Computed values

Al3ScO6 in R3, #146 | MACE-MPA-0 (machine-learned potential) | average volume per atom: 9.6 Å³/atom
AlY2Li in Fm-3m, #225 | PBEsol | computed Eg: 0.00 eV
Bi7Br3 in C2/m, #12, at a pressure of 3 GPa | PBEsol | maximum first-shell Br–neighbour separation r_max: 3.254 angstrom | (V − V0)/V0: -10.39 %
MoRuCN in P-6m2, #187, at a pressure of 2 GPa | PBEsol | (V − V0)/V0: -0.568 %